First-principles data

We ran r2SCAN + spin-orbit coupling on AlBiBa<sub>2</sub>O<sub>6</sub> in Fm-3m (remark: The undoped crystal's own electrons and holes change the coefficient by 10 μV/K or more up to 10¹⁸ per cm³ at 300 K, up to 10²⁰ at 600 K and up to 10²⁰ at 900 K, and the second set's often at heavier doping and lower temperature too. Those values, of which some even have their sign reversed, hang on the gap, and on giving electrons and holes the same relaxation time. r2SCAN usually makes a gap too narrow. HSE06 gives these bands a gap of 1.24 eV) and found that its thermoelectric power of the undoped crystal at room temperature with density-of-states scattering is -430 μV K⁻¹, its thermoelectric power of the undoped crystal at 600 K with density-of-states scattering is -188 μV K⁻¹ and its thermoelectric power of the undoped crystal at 900 K with density-of-states scattering is -123 μV K⁻¹.